Calculations on LuCoC2 (space group Amm2) with DFT-PBEsol yield an electronic density of states near the Fermi level (within about 0.2 eV) of 0.397 states/eV per atom.